Ta_3 cluster supported on bare rutile TiO2(110), most stable flat-lying geometry by r²SCAN+rVV10 (remark: depends on the slab's thickness) -> shortest Ta-Ta distance within the cluster 2.64 Å, shortest distance to a surface O atom 1.87 Å, net Bader charge on the cluster 3.68 e, net Hirshfeld spin moment on the cluster 0.9 μB, adhesion energy against the free cluster frozen in this shape (positive if bound) 13.17 eV